DFT results

Q: What does r²SCAN+D3(BJ) give for wurtzite aluminum nitride(10-10) surface (10.8 Å thick film) (remark: doubtful: it includes the strain energy of another functional's geometry)?
A: The specific surface energy is 2.6 J/m².

Task: estimate the r²SCAN result for orthorhombic nickel germanide(001) surface (No. 62) (8.6 Å thick film).
Answer: specific surface energy 1.6 J/m²

Q: What does GGA-PBE give for face-centered cubic nickel(111) surface (4.0 Å thick film) (remark: doubtful: it includes the strain energy of another functional's geometry)?
A: The specific surface energy is 2.2 J/m².
As measured, Ni (Fm-3m) has a mean surface energy of 2.28 J/m² (crystal-vapor).

Q: What does PET-MAD-S 1.6 (machine-learned potential) give for the (100) surface of NbMo2 (Fmmm) (6.3 Å film)?
A: The specific surface energy is 3.2 J/m².

Task: estimate the revPBE result for cubic AgPb(110) surface (No. 221) (15.5 Å thick film) (remark: doubtful: it includes the strain energy of another functional's geometry).
Answer: specific surface energy 0.3 J/m²

Q: What does GGA-PBEsol give for the (100) surface of Ag3Al (Pmmn) (4.6 Å film)?
A: The specific surface energy is 1.0 J/m².

Task: estimate the PW91 result for the (100) surface of rutile TiO2 (P42/mnm) (4.6 Å film) (remark: doubtful: it includes the strain energy of another functional's geometry).
Answer: specific surface energy 0.6 J/m²
In the lab, TiO2 (rutile, P42/mnm) shows a mean surface energy of 2.2 J/m² (surface enthalpy).

Q: What does GGA-PBE give for the (11-20) surface of MgZnO2 (R3m) (4.9 Å film) (remark: doubtful: it includes the strain energy of another functional's geometry)?
A: The specific surface energy is 1.2 J/m².

Q: What does WC give for orthorhombic Fe2Co(100) surface (No. 69) (7.1 Å thick film) (remark: doubtful: it includes the strain energy of another functional's geometry)?
A: The specific surface energy is 2.9 J/m².

Q: What does PET-OMAD-S (machine-learned potential) give for the (010) surface of Zr3Ti2C5 (C2/m) (6.9 Å film)?
A: The specific surface energy is 1.8 J/m².

Task: estimate the SevenNet-l3i5 (machine-learned potential) result for orthorhombic CoFe(001) surface (No. 74) (15.9 Å thick film).
Answer: specific surface energy 2.6 J/m²

Task: estimate the SevenNet-l3i5 (machine-learned potential) result for orthorhombic CrMnAs2(010) surface (No. 26) (6.1 Å thick film).
Answer: specific surface energy 1.6 J/m²